1. Al₈P₅Sb₃ (Pm, no. 6): r²SCAN V/N 24 Å³ per atom
2. Cd₂Hg₃S₃Se₂ (Imm2, no. 44), ε_biax = -2.4% in the (001) plane: r²SCAN (remark: without LO-TO splitting) highest optical phonon frequency at Γ 277 1/cm
3. Ag2AsOF5 (Imm2): evGW0@r²SCAN computed direct band gap 5.144 eV
4. magnesium zinc oxide Mg₃ZnO₄ (P3m1, no. 156), ε_biax = +1.5% in the (0001) plane: GGA-PBEsol frequency of the lowest Γ-point optical mode (negative values denote imaginary frequencies) 89.74 1/cm, average lattice thermal conductivity at 300 K 35.04 W/m·K, in-plane (⊥ c) lattice thermal conductivity at 300 K 43.22 W/m·K, phonon thermal conductivity along the c-axis at 300 K 18.66 W/m·K, mean κ_lat of the monoisotopic crystal at T = 300 K 37.70 W/m·K
5. ZnAl₃ intermetallic (P6̄m2, no. 187): PET-OMAD-S (machine-learned potential) formation energy from the elements 0.0 eV/atom
6. Ge₃N₈Si₂Sn (R3̄m, no. 166): GGA-PBEsol v_t (polycrystal) 5.406 km/s, Debye temperature from elastic constants 828.0 K
7. CdS₂SeZn₂ (Cc, no. 9): HSE12 computed band-gap energy 2.8 eV
8. VWMo2Si8 (Pmmm): GGA-PBEsol formation energy from the elements -0.5 eV/atom
9. TiNbMoCu intermetallic (F4̄3m, no. 216), ε_biax = +0.5% in the (001) plane: r²SCAN+SOC V/N 16 Å³ per atom
10. silver mercury indium telluride AgHg₂InTe₄ (I4̄2m, no. 121): GGA-PBEsol frequency of the lowest Γ-point optical mode (negative values denote imaginary frequencies) 25.21 1/cm, average lattice thermal conductivity at 300 K 1.563 W/m·K, in-plane (⊥ c) lattice thermal conductivity at 300 K 1.639 W/m·K, phonon thermal conductivity along the c-axis at 300 K 1.411 W/m·K, mean κ_lat of the monoisotopic crystal at T = 300 K 1.567 W/m·K
11. lithium yttrium lutetium fluoride LiYLuF₇ (Amm2, no. 38): GGA-PBEsol (remark: without LO-TO splitting) highest optical phonon frequency at Γ 524 1/cm
12. yttrium tantalum oxide Y₃TaO₇ (Cmcm, no. 63): DD-PBE0 computed direct band gap 5.902 eV
13. Cu3Zn (I4/mmm): GGA-PBEsol computed band-gap energy 0.0 eV
14. Cu2InAuSn2 (P-4m2): HISS computed band-gap energy 0.0 eV
15. HfNbV₄ intermetallic (F4̄3m, no. 216): HSE12s electronic density of states near the Fermi level (within about 0.2 eV) 1.586 states/eV per atom
16. magnesium cadmium zinc selenide Mg₂CdZn₃Se₆ (P3m1, no. 156): GGA-PBEsol V/N 20 Å³ per atom
17. N₂PRb (Fd3̄m, no. 227): r²SCAN CBM effective mass 0.43 m_e
18. GePb₃Si₁₀ (R3m, no. 160): MACE-MPA-0 (machine-learned potential) V/N 25 Å³ per atom
19. yttrium indium bismuth oxide YIn₅Bi₂O₁₄ (C2/m, no. 12): GGA-PBEsol bulk modulus B_0 154 GPa
20. wurtsalt ZnZrN2 (P3m1): GGA-PBEsol V/N 12 Å³ per atom
21. yttrium rhodium silicide YRhSi (P4/nmm, no. 129): HSE03 V/N 19 Å³ per atom
22. Ni₂Al intermetallic (Cmc2₁, no. 36): r²SCAN+rVV10 electronic density of states near the Fermi level (within about 0.2 eV) 0.716 states/eV per atom
23. CsKAuP (P21/m): r²SCAN (remark: doubtful) total (electronic + ionic) dielectric constant 13
24. CSi₇Sn₈ (R3m, no. 160): r²SCAN frequency of the lowest Γ-point optical mode (negative values denote imaginary frequencies) 27.92 1/cm
25. Ca₅Se₄Te (I4/m, no. 87): r²SCAN (remark: without LO-TO splitting) highest optical phonon frequency at Γ 234 1/cm
26. AlInS₆Si₂ (Cm, no. 8), uniaxial strain ∥ [100]: -1.2%: rVV10 frequency of the lowest Γ-point optical mode (negative values denote imaginary frequencies) 54.55 1/cm
27. NbPt (P4/mmm), on the lattice of NbRh: HSE electronic density of states near the Fermi level (within about 0.2 eV) 0.539 states/eV per atom, average band velocity magnitude at E_F 7.093 10⁵ m/s
28. indium gallium phosphide In₃Ga₂P₅ (Imm2, no. 44): PET-MAD-S 1.6 (machine-learned potential) bulk modulus B_0 70 GPa
29. titanium dibromide (R3m, no. 160): r²SCAN+D3(BJ) (remark: without LO-TO splitting) highest optical phonon frequency at Γ 326 1/cm
30. tungsten aluminum oxide WAlO₄ (Cmmm, no. 65), uniaxial strain ∥ [001]: -1.5%: r²SCAN+SOC computed band-gap energy 0.0 eV
31. Cd₃MgS₂Se₂ (R3m, no. 160): r²SCAN+D3(BJ)-ATM formation energy from the elements -1.0 eV/atom
32. barium zincate (Cmcm, no. 63), ε_biax = -1% in the (001) plane: HSE distance from barium to the furthest atom in its first coordination sphere 2.739 angstrom, out-of-plane strain ε_⊥ for the (001) orientation 0.687 %